1. Q³ α-cristobalite SiO2(101) surface (4.9 SiOH nm⁻²), band of the Si-O stretch of O bonded to Hf and Si (one mode per cell) at the reacting site before the step O-Hf(C5H5)(NMe2)(OH)* + H2O → O-Hf(C5H5)(OH)2* + HNMe2 (earlier: HfCp(NMe2)3 binds at O-H and loses NMe2 as HNMe2, then H2O replaces the grafted group's NMe2 with OH, releasing HNMe2), 1.6 nm² cell: r2SCAN+rVV10 mean bond distance of the stretching bonds 1.600 Å, Cartesian IFC between the bonded atoms in the bond direction 28.5 eV/Å², relative contribution of the named vibration to the band 69 %